zirconium(IV) sulfide (ZrS₂), 2D sheet / HSE06 / ionization potential 6.9 eV
Sr₄MnVO₈ (strontium manganese vanadium oxide) (Cmmm) / r²SCAN / largest atomic spin magnetic moment 3.640 μ_B